Rh₂ScSr (P4/mmm, no. 123) by r²SCAN -> imaginary dielectric function ε_2 (interband only) at 0.5 eV 36, imaginary dielectric function ε_2 (interband only) at 0.75 eV 40, imaginary dielectric function ε_2 (interband only) at 1 eV 29, imaginary dielectric function ε_2 (interband only) at 1.25 eV 20, imaginary dielectric function ε_2 (interband only) at 1.5 eV 13, imaginary dielectric function ε_2 (interband only) at 2 eV 10
B₇FeTi₃ (Cmcm, no. 63) by r²SCAN -> imaginary dielectric function ε_2 (interband only) at 3 eV 15, imaginary dielectric function ε_2 (interband only) at 5 eV 9.7
InRu₂Ta (P4/mmm, no. 123) by r²SCAN -> imaginary dielectric function ε_2 (interband only) at 3 eV 23, imaginary dielectric function ε_2 (interband only) at 5 eV 17
CoIrRh (Imm2, no. 44) by r²SCAN -> imaginary dielectric function ε_2 (interband only) at 0.5 eV 152, imaginary dielectric function ε_2 (interband only) at 0.75 eV 111, imaginary dielectric function ε_2 (interband only) at 1 eV 73, imaginary dielectric function ε_2 (interband only) at 1.25 eV 56, imaginary dielectric function ε_2 (interband only) at 1.5 eV 48, imaginary dielectric function ε_2 (interband only) at 2 eV 40